Q: What does DFT-r2SCAN give for Ra10(PO4)6S in No. 147?
A: The highest AO figure of merit for longitudinal acoustic waves is 2.52 10⁻¹⁵ s³/kg, the max. Brillouin FOM (n⁷p²/ρv) is 55.8 10⁻⁹ m² s/kg, the pressure dependence of the mean index of refraction d⟨n⟩/dP is 6.42 10⁻³ per GPa and the stress-optical constant C_max is 2.93 per TPa.

Q: What does DFT-r2SCAN give for the (203) face of Sr2CuFeO3S in No. 129?
A: The specific surface energy is 0.87 J m⁻².